formula & symmetry & case & method & remark & result & expt. \\
\hline
Cu2BeSiTe4 & Pmn21 & (120) facet & r2SCAN+rVV10 & - & E_surf 0.52 J/m2 & - \\
Ga2Zr7N7 & P4/nmm & - & DFT-r2SCAN & - & theoretical band gap 0.00 eV & - \\
ThHfO4 & I41/a & (112) facet & r2SCAN+rVV10 & - & E_surf 1.31 J/m2 & - \\
Mg3CdTe4 & I-42m & - & r2SCAN+rVV10 & - & mass density 4.29 g/cm^3; energy above the convex hull of competing phases 2 meV per atom; cohesion energy 3.00 eV atom⁻¹ & - \\
ZnGa2Se4 & C2 & - & r2SCAN+rVV10 & - & mass density 5.21 g/cm^3; energy above the convex hull of competing phases 16 meV per atom; cohesion energy 3.40 eV atom⁻¹ & ZnGa2Se4 (phase not stated): density 5.21 g/cm³ (defect chalcopyrite structure uncertain) \\
La3Ge2C12 & P-3m1 & spin-restricted & r2SCAN+D4 & - & formation energy from the elements -0.28 eV atom⁻¹ & - \\
In4SbAs3 & Pmn21 & (110) facet & r2SCAN+rVV10 & - & E_surf 0.58 J/m2 & - \\
InGaAs2 & I-42d & (110) facet & DFT-r2SCAN & - & E_surf 0.63 J/m2 & - \\
GeSi4C5 & I-4 & (210) surface & DFT-r2SCAN & - & E_surf 3.11 J/m2 & - \\
CuCoAl2O6 & R3 & - & r2SCAN+U & - & average volume per atom 8.8 Å³ per atom & - \\
SrO & P63/mmc & - & DFT-HSE06 & - & theoretical band gap 4.54 eV & SrO (phase not stated): band gap 5.7 eV (indirect, approximate) \\
SrLaSnSbO7 & Imma & (100) facet & DFT-r2SCAN & may be polar & E_surf 1.48 J/m2 & - \\